First-principles data

Task: estimate the r2SCAN+rVV10 result for GaCl3 precursor or reactant on a fluorinated monoclinic HfO2(-111) surface with 18.3 fluorine atoms per nm² (coverage 0.76 per nm², intact) (remark: not checked against measurements; counts from the monomer, though the vapour can be largely dimers; the surface is metastable, as it has a lower form; a bond of the surface opens).
Answer: adsorption energy E_ads (negative = exothermic) -1.01 eV